First-principles data

r2SCAN+rVV10 run on amorphous SiBCN containing 8 atomic percent hydrogen (modeled as Si28B24N54C8H10), reaction B-C + H2O → B-OH + H-C of one molecule with one B-C bond, at one 1.61 Å bond picked as typical, with the attacked B bonded to 2 N and 1 C, and the leaving C to 1 B and 3 Si at angles of 102°, 110° and 132° to the bond, in the product (remark: the glass is a bond-switching model) finished: distance of the departing carbon atom from the attacked boron atom = 2.80 Å, r(B_attacked–O_molecule) = 1.38 Å, distance between the O of the molecule and the transferred H = 2.41 Å, leaving C–transferred H separation = 1.09 Å